Calculated properties

## gas-phase reaction TeH(CF3) → Te + CHF3
r2SCAN-D4//PBE0-D3(BJ) results
remark: not checked against measurements; spin-orbit coupling is treated only roughly
reaction enthalpy ΔHr at T = 298 K: 53.8 kJ mol⁻¹

## gas-phase protolysis Si(CH3)3(N(CH3)2) + N2H4 → Si(CH3)3(NHNH2) + HN(CH3)2
PBE0-D3(BJ)//ωB97X-D3(BJ) results
enthalpy change of the reaction at 298 K: -2.2 kJ mol⁻¹

## the gas-phase reaction Al(iBu)Cl2 → AlHCl2 + Me2C=CH2
r2SCAN-D4//PBE0-D3(BJ) results
remark: not checked against measurements
reaction enthalpy ΔHr at T = 298 K: 115.3 kJ mol⁻¹

## gas-phase reaction TaF5 + NH3 → TaF4(NH2) + HF
PBE0-D3(BJ) results
remark: not checked against measurements
reaction enthalpy ΔHr at T = 298 K: 51.0 kJ mol⁻¹
reaction entropy at a temperature of 298 K and a pressure of 1 bar: -1 J/(mol K)

## gas-phase reaction MoO2 → MoO + O
r2SCAN-D4//PBE0-D3(BJ) results
remark: not checked against measurements
reaction enthalpy ΔrH at T = 298 K: 642.4 kJ mol⁻¹

## gas-phase reaction NbMe5 + NH3 → NbMe4(NH2) + CH4
ωB97M-V//PBE0-D3(BJ) results
remark: not checked against measurements
reaction enthalpy ΔHr at T = 298 K: -104.5 kJ mol⁻¹
ΔG_rxn at 298 K and 1 bar: -101 kJ mol⁻¹
ΔG_rxn at 500 K and 1 bar: -100 kJ mol⁻¹
ΔG_rxn at 700 K and 1 bar: -98 kJ mol⁻¹

## gas-phase reaction CoH(PF3)4 → Co(PF3)4 + H
PBE0-D3(BJ) results
remark: not checked against measurements
reaction enthalpy ΔrH at T = 298 K: 277.7 kJ mol⁻¹
entropy change on reaction at a temperature of 298 K and a pressure of 1 bar: 141 J/(mol K)

## gas-phase reaction Si(CH3)3(OC(CH3)(CHC(CH3)(O))) → Si(CH3)3(OH) + CH3C(O)CHCCH2
rev-vdW-DF2//PBE0-D3(BJ) results
remark: not checked against measurements
reaction enthalpy ΔrH at T = 298 K: 122.9 kJ mol⁻¹

## gas-phase reaction Cu(hfac)(vtms) + H2O → Cu(OH)(vtms) + Hhfac, hfac: hexafluoroacetylacetonato, vtms: vinyltrimethylsilane
ωB97M(2)//PBE0-D3(BJ) results
remark: not checked against measurements
reaction enthalpy ΔHr at T = 298 K: 127.0 kJ mol⁻¹

## gas-phase reaction ZrI4 + HF → ZrFI3 + HI
ωB97M(2)//PBE0-D3(BJ) results
remark: not checked against measurements
reaction enthalpy ΔHr at T = 298 K: -23.5 kJ mol⁻¹

## the gas-phase reaction Ni(CH2CHCH2)Cp → NiCp + CH2CHCH2
PBE0-D3(BJ) results
remark: not checked against measurements
reaction enthalpy ΔrH at T = 298 K: 286.1 kJ mol⁻¹
entropy change on reaction at a temperature of 298 K and a pressure of 1 bar: 198 J/(mol K)

## gas-phase reaction PH2(NMe2) → PH3 + MeN=CH2
CCSD(T)//PBE0-D3(BJ) results
remark: not checked against measurements
reaction enthalpy ΔHr at T = 298 K: 73.7 kJ mol⁻¹

## ligand redistribution TaF5(g) + AlCl3(g) → TaClF4(g) + AlCl2F(g)
ωB97M-V//ωB97X-D3(BJ) results
remark: not checked against measurements
enthalpy change of the reaction at 298 K: 8.3 kJ mol⁻¹
Gibbs free energy of reaction at 100 °C and 1 bar: 2.2 kJ mol⁻¹
Gibbs free energy of reaction at 200 °C and 1 bar: 0.6 kJ mol⁻¹
Gibbs free energy of reaction at 300 °C and 1 bar: -1.0 kJ mol⁻¹
Gibbs free energy of reaction at 400 °C and 1 bar: -2.6 kJ mol⁻¹

## gas-phase reaction WO2Cl2 + NH3 → WO2Cl(NH2) + HCl
CCSD(T)//PBE0-D3(BJ) results
remark: not checked against measurements
reaction enthalpy ΔHr at T = 298 K: 31.5 kJ mol⁻¹

## the gas-phase ligand exchange Ir(acac)(cod) + AlH3 → IrH(cod) + AlH2(acac), acac: acetylacetonate, cod: 1,5-cyclooctadiene
ωB97M-V//ωB97X-D3(BJ) results
remark: not checked against measurements
enthalpy change of the reaction at 298 K: -61.6 kJ mol⁻¹
Gibbs free energy of reaction at 100 °C and 1 bar: -76.3 kJ mol⁻¹
Gibbs free energy of reaction at 200 °C and 1 bar: -80.8 kJ mol⁻¹
Gibbs free energy of reaction at 300 °C and 1 bar: -85.3 kJ mol⁻¹
Gibbs free energy of reaction at 400 °C and 1 bar: -90.0 kJ mol⁻¹

## SiH3N(CH3)2 + HI → SiH2IN(CH3)2 + H2 (gas-phase protonolysis)
r2SCAN-D4//ωB97X-D3(BJ) results
enthalpy change of the reaction at 298 K: -93.1 kJ mol⁻¹

## bimolecular gas-phase insertion step SiCl2 + BCl3 → BCl2SiCl3
PW6B95-D3(BJ)//ωB97X-D3(BJ) results
enthalpy change of the reaction at 298 K: -139.6 kJ mol⁻¹

## gas-phase reaction Zr(OEt)4 + H2O → Zr(OH)(OEt)3 + EtOH
PBE0-D3(BJ) results
remark: not checked against measurements
reaction enthalpy ΔHr at T = 298 K: 12.7 kJ mol⁻¹
reaction entropy at a temperature of 298 K and a pressure of 1 bar: 50 J/(mol K)

## gas-phase reaction CH3CH(CH3)NCHCHO → CH3C(CH3)NCHCHO + H
ωB97M(2)//PBE0-D3(BJ) results
remark: not checked against measurements
reaction enthalpy ΔrH at T = 298 K: 331.6 kJ mol⁻¹

## homogeneous gas reaction WO2Cl2 + BCl3 → WO(BCl2O)Cl3 (addition route)
ωB97M-V//ωB97X-D3(BJ) results
remark: not checked against measurements
enthalpy change of the reaction at 298 K: -86.5 kJ mol⁻¹
Gibbs free energy of reaction at 100 °C and 1 bar: -22.3 kJ mol⁻¹
Gibbs free energy of reaction at 200 °C and 1 bar: -4.2 kJ mol⁻¹
Gibbs free energy of reaction at 300 °C and 1 bar: 13.9 kJ mol⁻¹
Gibbs free energy of reaction at 400 °C and 1 bar: 31.9 kJ mol⁻¹

## gas-phase reaction ZrBr3 → ZrBr2 + Br
ωB97M(2)//PBE0-D3(BJ) results
remark: not checked against measurements; a ground state's spin is unsure
reaction enthalpy ΔrH at T = 298 K: 443.4 kJ mol⁻¹

## gas-phase reaction GaH2(OtBu) → GaH2(OH) + Me2C=CH2
r2SCAN-D4//PBE0-D3(BJ) results
remark: not checked against measurements
reaction enthalpy ΔHr at T = 298 K: 59.7 kJ mol⁻¹

## WCl5 + HCOOH → W(HCOO)Cl4 + HCl (gas-phase protonolysis)
ωB97M-V//ωB97X-D3(BJ) results
remark: this method missed its lab check on transition metals' reaction enthalpies; strong spin-orbit coupling is left out
enthalpy change of the reaction at 298 K: -27.4 kJ mol⁻¹
Gibbs free energy of reaction at 100 °C and 1 bar: -16.0 kJ mol⁻¹
Gibbs free energy of reaction at 200 °C and 1 bar: -13.4 kJ mol⁻¹
Gibbs free energy of reaction at 300 °C and 1 bar: -11.0 kJ mol⁻¹
Gibbs free energy of reaction at 400 °C and 1 bar: -8.8 kJ mol⁻¹

## gas-phase reaction Ir(acac)(CO)2 → Ir(CO)2 + acac, acac: acetylacetonate
ωB97M(2)//PBE0-D3(BJ) results
remark: not checked against measurements; spin-orbit coupling is treated only roughly
reaction enthalpy ΔrH at T = 298 K: 456.2 kJ mol⁻¹